Calculations on Sr2La4Cu4O13 (Cmmm) with r²SCAN yield a density of 6.63 g/cm³, a cohesive energy of 5.58 eV/atom and a states at Fermi level of 0.075 per eV per atom.
With r2SCAN+rVV10, we obtain for Zr2VW2ReO16 (P-1) a density of 6.22 g/cm³, an energy above competing phases of 19 meV/atom and a cohesive energy of 6.57 eV/atom.